{"compound": "C9H3F5O2", "space_group": "P-1, #2", "method": "HSE06", "calculated band gap [eV]": 3.60}